Pd5Ga2Ge [Pbam, no. 55] by DFT-r2SCAN -> width of the energy window where the principal components of Re ε differ in sign 0.00 eV, chroma √(a*² + b*²) 6, color coordinate L* 79, colour coordinate a* 1, b* value 6, minimum ħω_p over polarizations 3.77 eV
TmAu2 [I4/mmm] by DFT-r2SCAN -> width of the energy window where the principal components of Re ε differ in sign 0.00 eV, chroma √(a*² + b*²) 19, color coordinate L* 80, colour coordinate a* -8, b* value 17, minimum ħω_p over polarizations 5.13 eV
CsCl-type NiAl by DFT-r2SCAN -> width of the energy window where the principal components of Re ε differ in sign 0.00 eV, chroma √(a*² + b*²) 17, color coordinate L* 65.5, colour coordinate a* 2, b* value -17, minimum ħω_p over polarizations 7.31 eV
CaNi3 [R-3m, no. 166] by r2SCAN+rVV10 -> width of the energy window where the principal components of Re ε differ in sign 0.00 eV, chroma √(a*² + b*²) 4, color coordinate L* 81, colour coordinate a* 0.00, b* value 4, minimum ħω_p over polarizations 2.73 eV
L10 FePd [P4/mmm] by DFT-r2SCAN -> width of the energy window where the principal components of Re ε differ in sign 0.00 eV, chroma √(a*² + b*²) 4, color coordinate L* 82, colour coordinate a* 1, b* value 4, minimum ħω_p over polarizations 6.79 eV
Ti3SnO [Pm-3m, no. 221] by DFT-r2SCAN -> width of the energy window where the principal components of Re ε differ in sign 0.00 eV, chroma √(a*² + b*²) 13, color coordinate L* 80, colour coordinate a* -1, b* value 13, minimum ħω_p over polarizations 4.02 eV
MgNiGe [Pnma, no. 62] by DFT-r2SCAN -> width of the energy window where the principal components of Re ε differ in sign 0.00 eV, chroma √(a*² + b*²) 11, color coordinate L* 77, colour coordinate a* 3, b* value 10, minimum ħω_p over polarizations 3.52 eV
Pd2InTe [P-6m2, no. 187] by DFT-r2SCAN -> width of the energy window where the principal components of Re ε differ in sign 0.00 eV, chroma √(a*² + b*²) 7.5, color coordinate L* 80, colour coordinate a* -5, b* value 6, minimum ħω_p over polarizations 4.10 eV
Ca2Ni2Cu [Cmce, no. 64] by r2SCAN+rVV10 -> width of the energy window where the principal components of Re ε differ in sign 0.00 eV, chroma √(a*² + b*²) 3, color coordinate L* 77, colour coordinate a* 1, b* value -2, minimum ħω_p over polarizations 3.20 eV
mitrofanovite Pt3Te4 by r2SCAN+D4 -> width of the energy window where the principal components of Re ε differ in sign 0.00 eV, chroma √(a*² + b*²) 4, color coordinate L* 85, colour coordinate a* -2, b* value 3, minimum ħω_p over polarizations 3.00 eV
Ba4Ta25O40 [P2/m, no. 10] by DFT-r2SCAN -> width of the energy window where the principal components of Re ε differ in sign 0.00 eV, chroma √(a*² + b*²) 2, color coordinate L* 64, colour coordinate a* -2, b* value 0.0, minimum ħω_p over polarizations 1.48 eV
FeCo2 [I4/mmm, no. 139] by DFT-r2SCAN -> width of the energy window where the principal components of Re ε differ in sign 0.00 eV, chroma √(a*² + b*²) 6, color coordinate L* 75.1, colour coordinate a* 6, b* value 0.0, minimum ħω_p over polarizations 7.01 eV